DFT results

Within LDA, the (001) surface of HfZrN2 (I41/amd) (9.0 Å film) (remark: doubtful: it includes the strain energy of another functional's geometry) is found to have a surface energy of 1.9 J/m².

a Ge1 N4 Si2(010) slab (P21/m) (6.0-Å-thick slab) was studied in PBE+D3 (remark: doubtful: it includes the strain energy of another functional's geometry), where its surface energy equals 2.5 J/m².